RPBE + transition-state theory with a kT/h prefactor predicts that a dangling O bond (one Ge back-bond) in the near-interface region of GeO2 on Ge(110) (1.8 Å into the amorphous GeO2 from interface 1, total charge 0, reaction: O-H → bare O + H in a nearby bond) (remark: one path at one site in one model; not checked against measurements) has a log10 kf (kf in s⁻¹, ZPE-corrected) at 125 °C of -20.1, a log10 kf (kf in s⁻¹, ZPE-corrected) at 400 °C of -6.4, a log10(k_reverse [s⁻¹]) at 125 °C, incl. ZPE of 3.9 and a log10(k_reverse [s⁻¹]) at 400 °C, incl. ZPE of 7.8.